Calculated properties

The (11-20) surface of Ba2Ag2CS (space group P-6m2) (6.4 Å film) was studied in PBEsol, where its work function equals 3.11 eV.

Within PBE, a (0001) slab of hexagonal WPb2 (space group #180) (film 12.7 angstroms in thickness) is found to have a work function of 4.11 eV.

Within PBE, the (100) surface of PtPdGeSi (space group Pmn21) (3.6 Å film) is found to have a work function of 4.77 eV.

A (11-20) slab of rhombohedral CoPd (space group #166) (film 9.4 angstroms in thickness) was studied in optB86b-vdW, where its work function equals 4.67 eV.

A (010) slab of monoclinic V2TaMoC4 (space group #12) (film 6.0 angstroms in thickness) was studied in PBEsol, where its work function equals 4.38 eV.

Within PBE, a (11-20) slab of trigonal WSiC2 (space group #156) (film 4.6 angstroms in thickness) is found to have a work function of 4.43 eV.

Measurements on WSi2 (I4/mmm) find a work function of 4.7 eV (300 K). Within PBE, a (0001) slab of hexagonal WSi2 (film 11.0 angstroms in thickness) is found to have a work function of 4.33 eV.

Within PBE, the (101) surface of Ta2Si (space group I4/mcm) (9.7 Å film) is found to have a work function of 3.72 eV.

A (11-20) slab of hexagonal LiCuPb (space group #194) (film 9.3 angstroms in thickness) was studied in r²SCAN, where its work function equals 4.23 eV.

A (11-20) slab of hexagonal MoP (film 8.1 angstroms in thickness) was studied in PBE, where its work function equals 4.53 eV.

Within r²SCAN, a (010) slab of orthorhombic HfTiSi2 (space group #26) (film 15.4 angstroms in thickness) is found to have a work function of 3.97 eV.

Within r²SCAN, a (001) slab of orthorhombic MoGeSi (space group #63) (film 9.3 angstroms in thickness) is found to have a work function of 4.26 eV.

Within LDA, a (010) slab of orthorhombic TaMo (space group #65) (film 13.8 angstroms in thickness) is found to have a work function of 4.90 eV.

As measured, MnO2 (β, P42/mnm) has a work function of 5.38 eV (pyrolytic, n-type, high vacuum after heat treatment). A (100) slab of beta-MnO2 (space group #136) (film 6.7 angstroms in thickness) was studied in PBE (remark: not the ground state), where its work function equals 6.83 eV.

A (11-20) slab of TaN (thickness ≈ 10 Å, Nb substituted for the outermost Ta) was studied in HSE06 (remark: doubtful: this k-mesh is coarse for a metal), where its work function equals 4.19 eV.

The (001) surface of FeB-type TiSi (space group Pnma) (5.0 Å film) was studied in PBE, where its work function equals 4.30 eV.

A (11-20) slab of rhombohedral Cd2SSe (space group #166) (film 5.9 angstroms in thickness) was studied in PBE, where its work function equals 5.03 eV.

Within PBE, a (100) slab of monoclinic NbP2 (space group #12) (film 7.7 angstroms in thickness) is found to have a work function of 3.75 eV.

Within HSE06, a (100) slab of monoclinic NbAs2 (space group #12) (film 16.4 angstroms in thickness) is found to have a work function of 4.72 eV.

A (10-10) slab of rhombohedral Ba2SrPt3Sb3 (space group #155) (film 9.1 angstroms in thickness) was studied in optB88-vdW, where its work function equals 3.20 eV.

In the lab, CrSi2 (P6222) shows a work function of 3.78 eV. The (0001) surface of CrSi2 (space group P6422) (10.5 Å film) was studied in PBEsol, where its work function equals 4.34 eV.

As measured, Ca (Fm-3m) has a work function of 2.8 eV (polycrystal, averaged literature data). A (110) slab of fcc Ca (space group #225) (film 11.7 angstroms in thickness) was studied in PBE+D3(BJ), where its work function equals 2.83 eV.

A (11-20) slab of trigonal PdInSn2 (space group #164) (film 4.5 angstroms in thickness) was studied in PBE, where its work function equals 4.37 eV.

A (110) slab of tetragonal SnP (space group #107) (film 10.8 angstroms in thickness) was studied in PBEsol+D3, where its work function equals 4.25 eV.

The (11-20) surface of Hf3ZrN4 (space group R-3m) (6.4 Å film) was studied in PBEsol, where its work function equals 3.45 eV.

A (110) slab of monoclinic OsRuAl4 (space group #12) (film 5.9 angstroms in thickness) was studied in PBEsol, where its work function equals 4.33 eV.

Within PBE, the (11-20) surface of EuGe2-type CaSi2 (space group P-3m1) (11.6 Å film) is found to have a work function of 4.21 eV.

A (0001) slab of hexagonal Mg3Au (space group #194) (film 4.3 angstroms in thickness) was studied in PBE, where its work function equals 2.96 eV.

Within PBEsol, a (11-20) slab of rhombohedral Cu5Zn2 (space group #166) (film 3.9 angstroms in thickness) is found to have a work function of 3.79 eV.

A (100) film of Te (about 11 Å thick) was studied in WC, where its work function equals 4.65 eV.

The (11-20) surface of CuAl7 (space group R-3m) (4.3 Å film) was studied in LDA, where its work function equals 4.18 eV.

The (11-20) surface of SbTiO3 (space group R3m) (8.5 Å film) was studied in LDA (remark: doubtful), where its work function equals 3.46 eV.